DFT results

adsorbed MoO(HCl)(NH₂)Cl₃ on β-phase Mo₂N(001) with a mixed Mo–N termination by rev-vdW-DF2 (remark: some starts fell apart, so it may be short-lived) -> shortest adsorbate-to-substrate N–Mo bond distance 2.13 Å